formula & space group & functional & net magnetization [μB per atom] \\
\hline
NaAlBF7 & #146 & r²SCAN & 0.00 \\
palladium gold fluoride (PdAuF5) & #2 & HSE & 0.00 \\